AlB$_5$N$_6$ (P$\bar{6}$2m) | r2SCAN (remark: doubtful: it includes the strain energy of another functional's geometry) | ΔE$_{mix}$ vs. P$\bar{6}$m2 BN and P$\bar{6}$m2 AlN 161.1 meV atom⁻¹